Computed values

Crystal; Space group; Case; Functional; Remark; Result
formation of RhH(CH2CHCH2)(NH2)(CO) from Rh(CH2CHCH2)(CO) and NH3 by gas-phase oxidative addition; -; -; ωB97X-D3(BJ); -; "S(products) − S(reactants) at 298 K and 1 bar -151.9 J/(mol K); vibrational zero-point term in ΔrH 1.7 kJ/mol"
InGaZnO4; P2/m; W on In's site, with its cations ordered, on the In site with 6 O neighbours at a mean 2.19 Å, net spin 0 μB at charge +3 and 1 μB at charge +2; HISS; such barriers missed their lab check, and real ones can be far lower; "height of the crossing point above the initial-state minimum in the configuration coordinate diagram, electron capture at q = +3 0.03 eV; Marcus barrier height for electron trapping at the defect with charge +3 0.03 eV; classical thermal barrier for hole capture from the 1D configuration-coordinate model, starting charge state +2 0.61 eV; ΔEb for h⁺ capture (Marcus), initial charge state +2 0.26 eV"
O at an interstitial site in amorphous Ga-Zn oxide (Ga:Zn = 5:1 at. ratio); -; site where the 0 charge state forms a peroxide anion, each O coordinated to two Ga, at 2.06 and 2.07 Å for one O and 1.93 and 2.06 Å for the other; HSE06; "a learned potential made the glass; not checked against measurements, and a related check on crystals missed; a single hole may be bound too weakly; one site in one model"; "E_CBM - E(0/-) 1.05 eV; E_CBM - E(-/2-) 2.23 eV; E(0/-) - E_VBM 2.30 eV; E(-/2-) - E_VBM 1.12 eV"
C; No. 227; interstitial Cu atom at a coherent twin interface on the (111) plane, q = +1; PBEsol on r²SCAN geometries; not checked against measurements; defect–fault interaction energy at the energetically preferred fault site, negative if attractive -1.123 eV
fluorinated monoclinic HfO2(-111), with 18.3 F per nm²; -; reaction Hf* + 4 F* + 2 Ga(NMe2)3(g) → Hf vacancy + HfF2(NMe2)2(g) + 2 GaF(NMe2)2(g) at a top Hf atom (originally bonded to already come out onto the surface, 6.3 Å from its site, and has 6 F), in a rebuilt form of the surface, 1.31 nm² cell; rev-vdW-DF2//r²SCAN+rVV10; "r2SCAN+rVV10 missed its lab check on which materials etch; the surface has many rebuilt forms, and lower ones may exist; the surface is metastable, as it has a lower form"; energy change of the overall reaction per etched atom 3.02 eV
additional H atom in a-Pd80Si20; -; mean over cells, at the highest saddle of the easiest endless path; r2SCAN; a learned potential made the glass; "distance from H to the nearest host atom 1.71 Å; coordination number of H 3"
3C-SiC; -; Hf substitutional on Si, defect conc. 1E20/cm³, charge 0; PBEsol (partly with r²SCAN force constants) + T-matrix and Boltzmann transport; "the same calculation in r2SCAN missed its lab check; from a small supercell, whose images affect the defect strongly"; "average rate of phonon scattering by defects at 2 THz from bond-stiffness changes alone 0.25 ns⁻¹; average rate of phonon scattering by defects at 3 THz from bond-stiffness changes alone 1.4 ns⁻¹; average rate of phonon scattering by defects at 4 THz from bond-stiffness changes alone 5.6 ns⁻¹; average rate of phonon scattering by defects at 6 THz from bond-stiffness changes alone 69 ns⁻¹; average rate of phonon scattering by defects at 8 THz from bond-stiffness changes alone 110 ns⁻¹; average rate of phonon scattering by defects at 12 THz from bond-stiffness changes alone 24 ns⁻¹"
clean α-Al2O3(0001) surface; -; ordered monolayer of the phosphonic acid C8H19O3P (R-PO(OH)2 → RPO3H* + H*, R = octyl, H* on a surface anion), coverage 3.41 molecules nm⁻², 2 per surface cell; r²SCAN+rVV10 on rev-vdW-DF2 geometries; "this kind of calculation missed its lab check; such changes were mostly too negative; protons moved, so the layer isn't quite the equation's product; includes a rearrangement of the surface"; work function shift relative to the uncoated surface, from the vacuum potential step in the absence of band bending 0.41 eV
GaN; No. 186; ordered alloy with Cd substituting for 1 of 8 Ga atoms, B4 parent lattice, cell formula Ga7CdN8, cell symmetry P3m1, total charge 0, shear plane (10-10), shear direction [-12-10], all other stresses zero; PBEsol; "not checked against measurements; earlier instabilities weren't tested"; "ideal shear strength (first maximum of the true stress) 14.7 GPa; engineering shear strain γ at the ideal shear strength 24.5 %; relative change in ideal shear strength τ_max vs. the pure host -23.3 %"
hydroxylated monoclinic ZrO2(-111), with 4.5 bridging OH per nm²; -; "reaction MoCl5 → MoCl4* + Cl* at a full inhibitor layer of (dimethylamino)trimethylsilane (bound by SiMe3(NMe2) + H* → SiC3H9* + C2H7N; 3.0 per nm²), 1.33 nm² cell, gas at 10 Pa"; transition-state theory on HSE06-D3(BJ)//r²SCAN+rVV10; "not checked against measurements; from a constrained structure, not a true saddle; the top may be a constrained point on the way into the layer; with estimated vibrations"; decadic logarithm of the rate coefficient in s⁻¹ for reaction out of the adsorbed state at 400 °C 6.7
CoSi; No. 198; (110) facet, outer planes as cut: CoSi/Co/Co/CoSi at depths of 0.0/0.7/0.9/1.6 Å; rev-vdW-DF2; not checked against measurements; "γ_surf (at mid-range chemical potentials) 2.85 J/m2; γ_surf (Si-poor limit) 2.61 J/m2; γ_surf (Si-rich limit) 3.10 J/m2"
beta-Si3N4; -; C substitutional on Si complexed with a Ti substitutional on Si, charge -2, C1 symmetry, local vibrational mode: the 2nd highest of 2 found about its light atoms, in a phonon gap; PBEsol at r²SCAN's lattice; "its lab check passed, but had no case like this; the ground state's spin is unsure; the defect has a further local mode, which wasn't calculated; further local modes may be missing; may lie within the host's longitudinal optical band"; harmonic frequency 762 1/cm